First-principles data

Sr2MnAs2 (space group Ibam, orthorhombic) was studied in r²SCAN+rVV10, where its total magnetic moment per atom equals 0.0 Bohr magnetons per atom. Within r²SCAN, chalcopyrite ZnGeP2 (space group I-42d, tetragonal) is found to have a powder SHG coefficient of 70.3 pm/V, a largest nonlinear optical coefficient d with fundamental and second harmonic polarised in the same direction of 96.0 pm/V and a Miller δ of 0.080 pm/V.